Computed values

BiYO₄ (C2/c) was studied in r2SCAN meta-GGA, where its m_e* equals 0.36 m₀.

Within DSH+SOC, ZnS (R3m) (on the lattice of ZnSe) is found to have a calculated smallest valence-to-conduction band gap at the same k-point of 3.253 eV. Experiment gives unstrained ZnS (zincblende, F-43m) a band gap of 3.66 eV (300 K).

AgPd (C2/m) was studied in r²SCAN+D3(BJ), where its calculated band gap equals 0.00 eV.

Within PET-OMAD-S+D3(BJ) (machine-learned potential), K₄HCl₂Br (P2/m) (remark: without LO-TO splitting) is found to have a highest-frequency Γ mode without LO–TO splitting of 485 1/cm.